With DFT (r2SCAN), we obtain for W (Im-3m) (in uniaxial strain normal to (110), lateral lattice held) a separation of the neighboring tungsten atoms pulled apart most under tensile loading to 0% strain of 2.743 Å, a separation of the neighboring tungsten atoms pulled apart most under tensile loading to 1.2% strain of 2.765 Å, a separation of the neighboring tungsten atoms pulled apart most under tensile loading to 3% strain of 2.798 Å, a separation of the neighboring tungsten atoms pulled apart most under tensile loading to 6% strain of 2.853 Å, a separation of the neighboring tungsten atoms pulled apart most under tensile loading to 9% strain of 2.910 Å and a separation of the neighboring tungsten atoms pulled apart most under tensile loading to 12% strain of 2.966 Å.